Simulation summary

At the PBEsol level, SrLaVO₄ (I4mm) shows a computed bandgap energy of 0.0 eV.

At the AM05 level, Y₄Hf₃Ge₃O₁₈ (Cm) shows a computed bandgap energy of 3.7 eV.

At the r2SCAN+rVV10 level, In2PbCl2Br2 (C2/m) (+2.4% biaxial strain in the (001) plane) shows a computed bandgap energy of 1.9 eV.

According to HSE06+D3, thiourea (CH4N2S) phase VI (Pnma) (at 3 GPa) has a computed bandgap energy of 4.2 eV.

According to B3LYP, Ni2In-type SrF₂ (at 6 GPa) has a computed bandgap energy of 8.9 eV.

According to PBEsol, Ca₃Zn₃Hg (Imm2) has a computed bandgap energy of 0.0 eV.

At the PBEsol level, In₅AlP₅Sb (P3m1) (ε = +2% along [11̄00], all other strain components zero) shows a computed bandgap energy of 0.0 eV.

According to HSE06+D3(BJ), LiGaSe₂ (Ibam) has a computed bandgap energy of 2.6 eV. Experimentally, LiGaSe2 (Pna21) has a band gap of 3.34 eV (single crystal, 298 K).